Q: What does DFT (r2SCAN) give for CaCeEuYBi2Au2O12 [P1]?
A: The computed band gap is 0.11 eV.

Q: What does r²SCAN+U+rVV10 give for BiCoMn2O6 [P2/c, #13]?
A: The computed band gap is 0.12 eV.

Q: What does DFT (r2SCAN) give for Be3NiO5 [Cmc2_1, #36]?
A: The computed band gap is 0.00 eV.

Q: What does r²SCAN+U+rVV10 give for Mn2WO7 [P21/c]?
A: The computed band gap is 1.05 eV.

Q: What does hybrid DFT (HSE06) give for KLaTaMoO6 [P1]?
A: The computed band gap is 1.71 eV.

Q: What does r²SCAN+U+rVV10 give for Pb9Ti5O28 [P-1, #2]?
A: The computed band gap is 1.44 eV.

Q: What does hybrid DFT (HSE06) give for BiNiO2F [Cm, #8]?
A: The computed band gap is 3.18 eV.

Task: estimate the r²SCAN+rVV10 result for V4Sb5 [Pmma, #51].
Answer: computed band gap 0.00 eV

Task: estimate the hybrid DFT (HSE06) result for Lu2ZnS4 [Fd-3m].
Answer: computed band gap 1.68 eV
Experimentally, Lu2ZnS4 (olivine type, Pnma) has a band gap of 3.7 eV.

Task: estimate the r²SCAN+rVV10 result for Ag2HgGeTe4 [I-42m].
Answer: computed band gap 0.00 eV

Task: estimate the r²SCAN+rVV10 result for Si3As2Se3 [P-1, #2].
Answer: computed band gap 1.97 eV

Task: estimate the r²SCAN+rVV10 result for Bi4O2(SO4)S3 [P1].
Answer: computed band gap 1.10 eV

Q: What does DFT (r2SCAN) give for Zr2TaBC2 [C2/m, #12]?
A: The computed band gap is 0.00 eV.

Q: What does hybrid DFT (HSE06) give for ZnMo2O7 [P1, #1]?
A: The computed band gap is 3.63 eV.

Task: estimate the hybrid DFT (HSE06) result for ZnGeSb2 [Pna2_1, #33].
Answer: computed band gap 0.55 eV

Task: estimate the r²SCAN+U+rVV10 result for Rb7Mn2I11 [C2/c, #15].
Answer: computed band gap 3.47 eV